(2×2)-O/Ru(0001) (0.25 ML, hcp hollow), surface O atom (bonded to 3 Ru, and to Hf of the adsorbate; 0.1 Å above the adsorbate-free surface's top heavy atom) beside intact adsorbed Hf(NMe2)4, adsorbed at an areal density of 0.99/nm² by RPBE ΔSCF on r²SCAN+rVV10 geometries (remark: its lab check passed, but had no case like this) -> core-level O 1s binding energy (from the Fermi level, calibrated to one measured line) 530.51 eV
gaseous TaF5, name: tantalum pentafluoride by binary-encounter-Bethe (BEB) theory on Hartree-Fock orbitals with an ωB97M-V threshold (remark: not checked against measurements; Hartree-Fock's electronic state may differ from DFT's) -> total electron-impact ionization cross section at 20 eV 0.426 Å², total electron-impact ionization cross section at 30 eV 2.75 Å², total electron-impact ionization cross section at 50 eV 5.50 Å², total electron-impact ionization cross section at 70 eV 6.85 Å², total electron-impact ionization cross section at 100 eV 7.64 Å², total electron-impact ionization cross section at 200 eV 7.34 Å²
a-Si3N4 with an areal density of 4.3 per nm² for NH2 and 4.3 per nm² for NH, Si2Cl6 adsorbed, 1.16 nm² supercell by optB88-vdW//r²SCAN+rVV10 (remark: not checked against measurements; includes a surface proton's move; one patch of a glass that a learned potential made; the slab has a lower form) -> molecular adsorption energy (negative if bound) -1.36 eV
LiAl in Fd-3m, antisite disorder, long-range order parameter 0.75, where 1 is ordered and 0 random, atoms at rest, averaged over directions by LDA + Kubo-Greenwood on PBEsol geometries (remark: not checked against measurements) -> residual resistivity 91.1 μΩ cm
reaction Cu(P(CH3)3)* → Cu* + P(CH3)3* on Al-terminated θ-CuAl2(001) precovered with 10.9 Al per nm², surface cell area 1.46 nm² by rev-vdW-DF2 -> Cu-P distance in the transition state (breaking bond) 2.78 Å, magnitude of the transition state's imaginary frequency (rigid slab) 89 cm-1, net Bader charge on the adsorbate in the transition state -1.43 e, zero-point correction to the forward barrier -0.03 eV
Si2Cl6 adsorbed on the Si-terminated (10-11) surface of hexagonal MoSi2 by detailed balance with unit sticking on r²SCAN+rVV10//rev-vdW-DF2 (remark: the same calculation in rev-vdW-DF2 missed its lab check on binding energies) -> log10 of the desorption rate constant in s⁻¹ (200 °C) 11.6, log10 of the desorption rate constant in s⁻¹ (300 °C) 12.4, log10 of the desorption rate constant in s⁻¹ (400 °C) 13.0
gaseous TiMe⁺, triplet, cation of: methyltitanium by ωB97M-V//ωB97X-D3(BJ) (remark: the singlet is spin-contaminated, so the true gap is probably about twice this) -> electronic energy of the singlet relative to the triplet 0.45 eV
clean gold (111) surface, ordered monolayer of the phosphonic acid C10H6F17O3P (R-PO(OH)2 → RPO3H* + ½ H2, R = 1H,1H,2H,2H-perfluorodecyl), 3.43 molecules per square nanometre, with 1 in the computational cell by BEEF-vdW on rev-vdW-DF2 geometries (remark: this kind of calculation missed its lab check; such changes were mostly too negative; without the herringbone reconstruction) -> change in work function on coating 1.12 eV
V_O with 2 La replacing 2 adjacent Hf near the a-HfO2/a-InGaZn4O7 interface, d_int = 0.2 Å (in a-HfO2, from interface #1) by HSE06 hybrid DFT (remark: one site in one model) -> net spin moment (charge state 0) 0.00 μB
W substituting for Mo adjacent to V_S in free-standing monolayer 2H-MoS2 by HSE06 hybrid DFT (remark: not checked against measurements) -> formation energy when neutral (from bcc W, bcc Mo and α-S) 3.08 eV
gaseous MoCl4(NEtMe), name: tetrachloro(ethylmethylamido)molybdenum by ωB97M-V//ωB97X-D3(BJ) -> change in the anion's energy on relaxing from the neutral's geometry -0.71 eV
Ni-doped Pd(100) (one substitutional dopant, site 1.9 Å below the surface) by RPBE on rescaled rev-vdW-DF2 geometries (remark: the same calculation in rev-vdW-DF2 missed its lab check on pure metals) -> substitution energy (Ni taken from ferromagnetic solid Ni, Pd returned to solid Pd) 0.18 eV